Simulation summary

crystal, symmetry, system, method, remark, result
InCsBr3, "R-3, No. 148", -, DFT (r2SCAN), without LO-TO splitting, highest-frequency Γ mode without LO–TO splitting 158 cm^-1
Co5MoSi4, "P4/mmm, No. 123", at the lattice parameters of MoRu5Si4, DFT-PBEsol, -, average nearest-neighbour interatomic distance 2.473 Å; average distance from the Co site to the atoms in its nearest-neighbour shell 2.617 Å
InNi2PdSb, "P3m1, No. 156", biaxially strained by +1% in the (0001) plane, MACE-MPA-0 (machine-learned potential), -, cell volume per atom 17.1 Å3/atom
VW2Se4Te2, "P3m1, No. 156", -, rVV10, -, electronic DOS in a window of about ±0.2 eV centered on the Fermi energy 0.236 states/eV per atom; spin polarisation near the Fermi level -12.75 %; maximum site-projected spin moment 0.828 μ_B
NiAgBi4, P4/mmm, -, SevenNet-l3i5 (machine-learned potential), -, C11 63.08 GPa; C12 55.05 GPa; C13 40.01 GPa; C33 57.92 GPa; C44 -1.71 GPa
CdBeGeO4, "I-4, No. 82", -, r²SCAN+D3(BJ), -, directional harmonic mean hole mass ⟨1/m_h*⟩⁻¹ 1.863 m_0
Rb2O8IBr, "I-4m2, No. 119", at a pressure of 7.5 GPa, hybrid DFT (HSE06), -, relative volume change -19.61 %
Ni5Al4Ge, P4/mmm, -, MACE-MPA-0 (machine-learned potential), -, modulus of rigidity (Hill average) 51.51 GPa; polycrystalline Young's modulus (Hill) 139.7 GPa; C11 198.4 GPa; C12 146.7 GPa; C13 143.9 GPa; C33 186.7 GPa